First-principles data

## InP (space group F-43m) doped with 7.3×10²⁰ cm⁻³ S occupying 3.7% of the P sublattice, neutral dopant in a periodic supercell, lattice parameters fixed at undoped r2SCAN+rVV10 values, -43m site symmetry
r2SCAN meta-GGA results
remark: not checked against measurements
average first-shell distance around sulfur: 2.625 angstrom
magnitude of the S off-centring from the lattice site: 0.00 angstrom
mean undoped-host bond length at the substitution site: 2.549 angstrom